First-principles data

Cs3K3Bi2 [No. 156], constrained to the Cs3Rb3Bi2 lattice | HSE06 | mean distance to the closest neighbouring atom: 3.856 angstrom | average distance from the K site to its first coordination shell: 4.143 angstrom